DFT results

crystal & space group & method & result \\
\hline
monoclinic La₆PtTe₅ & C2/m & r2SCAN+rVV10 & number of electrons in occupied 5d states per La atom 2.2; centroid of the occupied La 5d PDOS (E_F = 0) -2.68 eV; number of electrons in occupied 4f states per La atom 0.2; centroid of the occupied La 4f PDOS (E_F = 0) -2.42 eV; number of electrons in occupied 5d states per Pt atom 8.8; centroid of the occupied Pt 5d PDOS (E_F = 0) -3.53 eV \\
tetragonal Ba₂La₄Sb₃O₂ & I4/mmm & r2SCAN+rVV10 & number of electrons in occupied 5p states per Ba atom 5.9; centroid of the occupied Ba 5p PDOS (E_F = 0) -14.34 eV; number of electrons in occupied 5d states per La atom 1.9; centroid of the occupied La 5d PDOS (E_F = 0) -2.66 eV; number of electrons in occupied 4f states per La atom 0.2; centroid of the occupied La 4f PDOS (E_F = 0) -2.71 eV \\
triclinic C₂₄H₂₂Br₆N₄O₂Pt & P1̄ & r2SCAN+rVV10 & number of electrons in occupied 2p states per C atom 2.7; centroid of the occupied C 2p PDOS (E_VBM = 0) -5.05 eV; number of electrons in occupied 2p states per O atom 5.0; centroid of the occupied O 2p PDOS (E_VBM = 0) -3.84 eV; number of electrons in occupied 4p states per Br atom 5.4; centroid of the occupied Br 4p PDOS (E_VBM = 0) -1.14 eV \\
rhombohedral Ca₂PdAl & R3m & r2SCAN+rVV10 & number of electrons in occupied 4d states per Pd atom 9.5; centroid of the occupied Pd 4d PDOS (E_F = 0) -3.57 eV; number of electrons in occupied 3p states per Al atom 2.7; centroid of the occupied Al 3p PDOS (E_F = 0) -2.17 eV \\
monoclinic Li₂CoMn(PO₄)₂ & P2₁/m & r2SCAN+U & number of electrons in occupied 2p states per O atom 5.1; centroid of the occupied O 2p PDOS (E_VBM = 0) -4.11 eV \\
GdAlO₃ perovskite & - & DFT-r2SCAN & number of electrons in occupied 5d states per Gd atom 1.2; centroid of the occupied Gd 5d PDOS (E_VBM = 0) -2.57 eV; number of electrons in occupied 4f states per Gd atom 7.1; centroid of the occupied Gd 4f PDOS (E_VBM = 0) -2.23 eV; number of electrons in occupied 3p states per Al atom 0.7; centroid of the occupied Al 3p PDOS (E_VBM = 0) -3.74 eV \\
Ti2Co2Ir2ZnIn & P-4m2 & DFT-r2SCAN & number of electrons in occupied 3d states per Ti atom 2.9; centroid of the occupied Ti 3d PDOS (E_F = 0) -2.36 eV; number of electrons in occupied 3d states per Co atom 7.9; centroid of the occupied Co 3d PDOS (E_F = 0) -1.94 eV; number of electrons in occupied 5d states per Ir atom 8.1; centroid of the occupied Ir 5d PDOS (E_F = 0) -3.03 eV \\
hexagonal La₃Y₂Ge₃ & P6₃/mcm & DFT-r2SCAN & number of electrons in occupied 4s states per Ge atom 1.4; centroid of the occupied Ge 4s PDOS (E_F = 0) -8.03 eV; number of electrons in occupied 4p states per Ge atom 3.1; centroid of the occupied Ge 4p PDOS (E_F = 0) -1.89 eV \\
rhombohedral Ir & R3̄m & DFT-r2SCAN & number of electrons in occupied 5d states per Ir atom 7.8; centroid of the occupied Ir 5d PDOS (E_F = 0) -3.61 eV \\
orthorhombic Ce₃Ni₄Si₄ & Immm & DFT-r2SCAN & number of electrons in occupied 5d states per Ce atom 2.5; centroid of the occupied Ce 5d PDOS (E_F = 0) -2.55 eV; number of electrons in occupied 4f states per Ce atom 1.0; centroid of the occupied Ce 4f PDOS (E_F = 0) -0.70 eV; number of electrons in occupied 3d states per Ni atom 8.8; centroid of the occupied Ni 3d PDOS (E_F = 0) -2.19 eV \\
Ca2Mg3Au2Ga & Cm & DFT-r2SCAN & number of electrons in occupied 5d states per Au atom 9.8; centroid of the occupied Au 5d PDOS (E_F = 0) -5.18 eV; number of electrons in occupied 4s states per Ga atom 1.6; centroid of the occupied Ga 4s PDOS (E_F = 0) -6.04 eV; number of electrons in occupied 4p states per Ga atom 3.2; centroid of the occupied Ga 4p PDOS (E_F = 0) -2.29 eV \\
monoclinic CaLaTi₂O₆ & Pc & r2SCAN+U & number of electrons in occupied 2p states per O atom 5.0; centroid of the occupied O 2p PDOS (E_VBM = 0) -5.01 eV \\
orthorhombic Ca₃Mg₄Ge₄ & Immm & DFT-r2SCAN & number of electrons in occupied 4s states per Ge atom 1.7; centroid of the occupied Ge 4s PDOS (E_F = 0) -8.68 eV; number of electrons in occupied 4p states per Ge atom 4.3; centroid of the occupied Ge 4p PDOS (E_F = 0) -2.42 eV \\
TlNO₃-III & - & DFT-r2SCAN & number of electrons in occupied 6s states per Tl atom 1.9; centroid of the occupied Tl 6s PDOS (E_VBM = 0) -2.63 eV; number of electrons in occupied 6p states per Tl atom 0.5; centroid of the occupied Tl 6p PDOS (E_VBM = 0) -4.59 eV; number of electrons in occupied 2p states per N atom 1.8; centroid of the occupied N 2p PDOS (E_VBM = 0) -7.81 eV \\
tetragonal Dy₂AlGe₂ & P4/mbm & DFT-r2SCAN & number of electrons in occupied 4p states per Ge atom 2.9; centroid of the occupied Ge 4p PDOS (E_F = 0) -3.46 eV \\
orthorhombic Ba₂AlSnTe₅ & Cmc2₁ & r2SCAN+rVV10 & number of electrons in occupied 5p states per Ba atom 6.0; centroid of the occupied Ba 5p PDOS (E_F = 0) -13.21 eV; number of electrons in occupied 3p states per Al atom 1.8; number of electrons in occupied 5s states per Sn atom 1.7; centroid of the occupied Sn 5s PDOS (E_F = 0) -6.42 eV; number of electrons in occupied 5p states per Sn atom 2.1 \\